| formula | space group | method | remark | energy of mixing from HfZnIn2 and LaZnIn2 in the P4/mmm structure [meV/atom] |
|---|---|---|---|---|
| La$_{2}$HfZn$_{3}$In$_{6}$ | C2/m | WC | doubtful: it includes the strain energy of another functional's geometry | 12.96 |